Computed values

delafossite YCuO2 (R-3m), Pb substituting for Y, 1 in 7 by SCAN -> total magnetization of the cell 1 μB, maximum atom-resolved spin moment 0.124 μB
FeCoNi2 (P-3m1), (10-10) surface, 8.5 Å film by DFT-r2SCAN -> density of states N(E) averaged over approximately E_F ± 0.2 eV 0.956 states/eV per atom, spin polarization near E_F -72.28 %, maximum atom-resolved spin moment 2.990 μB